A surface Zn atom (bonded to 3 O, and to F of the adsorbate; 1.4 Å below the adsorbate-free surface's top heavy atom) beside reacted NF3 (split into FNO (with O from the slab, with no bond to the surface), F (on Ga and Zn) and F (on Ga)) on amorphous InGaZnO<sub>4</sub> surface with OH at an areal density of 6.9 nm⁻² (coverage 0.86 per nm²) was studied in HSE06 ΔSCF on r2SCAN+rVV10 geometries (remark: its lab check passed, but had no case like this; one small patch, and a learned potential made the glass; the surface is metastable, as it has a lower form; its calibration, in a metal, may not carry over; other products may be lower), where its E<sub>B</sub>(Zn 2p3/2) (adsorbate-free surface E<sub>vac</sub> = 0, calibrated to one experimental line) equals 1026.78 eV.
A surface Zn atom (bonded to 4 O, and to Cl of the adsorbate; 1.2 Å below the adsorbate-free surface's top heavy atom) beside reacted BCl3 (split into BCl (on O) and 2 × Cl (on Zn)) on hydroxyl-covered wurtzite-type ZnO(0001) bearing 5.6 bridge-bonded OH groups per square nanometer (coverage 0.92 per nm²) was studied in r2SCAN ΔSCF on r2SCAN+rVV10 geometries (remark: its lab check passed, but had no case like this; the slab has an unscreened polarization field; the slab's own field lowers the top's lines by roughly 0.2 eV against the substrate's; its calibration, in a metal, may not carry over; other products may be lower), where its E<sub>B</sub>(Zn 2p3/2) (adsorbate-free surface E<sub>vac</sub> = 0, calibrated to one experimental line) equals 1024.28 eV.